First-principles data

Q: What does RPBE give for α-gallium orthophosphate [P3_121] ((0001) in-plane biaxial strain of +2%)?
A: The conduction-band effective mass is 0.54 m0.

Task: estimate the DFT (LDA) result for monoclinic Cr1 Hf1 N4 Ti2 [P2/m] ((001) in-plane biaxial strain of -0.8%).
Answer: longest Cr–X distance (X = first-shell neighbor) 2.102 Å and lattice strain perpendicular to the (001) planes 0.658 %

Q: What does PET-OMat-S (machine-learned potential) give for trigonal Al1 Bi1 Ga1 Sb1 [P3m1]?
A: The Hill shear modulus is 23.37 GPa, the Young's modulus (Voigt–Reuss–Hill average) is 58.77 GPa, the elastic constant C11 is 73.43 GPa, the elastic constant C12 is 27.36 GPa, the elastic constant C13 is 19.14 GPa and the elastic constant C33 is 84.88 GPa.

Task: estimate the DFT-PBE result for rhombohedral Fe1 Ge4 Mn3 [R3] (at a pressure of 4 GPa).
Answer: magnetization M 0.88 Bohr magnetons per atom